crystal & method & remark & density ρ [g/cm^3] \\
\hline
a-Ge–As–Te (34 at.% Ge, 28 at.% As and 38 at.% Te) & r2SCAN+rVV10 & a learned potential made the glass & 5.25 \\